DFT (r2SCAN) gives V3W in Immm an unscreened free-electron (Drude) plasma energy of 6.55 eV, a lowest unscreened intraband plasma energy over electric-field directions of 5.68 eV, a lowest-energy plasmon of 12.08 eV, a solar absorptivity of the opaque material of 36 %, a luminous transmittance T_lum for a 10 nm thin film of 18 % and a width of the hyperbolic frequency range of 0.00 eV.

DFT (r2SCAN) predicts that BaMg2S3 in Immm has a density-of-states mass of conduction electrons of 0.47 m0, a N_C (300 K) of 8.2e+18 cm^-3, a splitting between the lowest and second-lowest conduction bands of 1.25 eV, a hole mass of 0.62 m0, a hole density-of-states effective mass of 0.68 m0 and an effective DOS N_v (T = 300 K) of 1.4e+19 cm^-3.

r2SCAN+rVV10 predicts that Rb3La3NpSe8 in R-3m has a magnitude of the La quadrupole coupling constant of 29.4 MHz and a highest-frequency La NQR line of 6.24 MHz.

DFT (r2SCAN) predicts that Ca2MgGa2 in C2/m has an interband contribution to ε_2 at 3 eV of 7.8 and an interband contribution to ε_2 at 5 eV of 4.8.